Simulation summary

LaCoSi3 (space group No. 42); r²SCAN+rVV10; volume 17 A^3/atom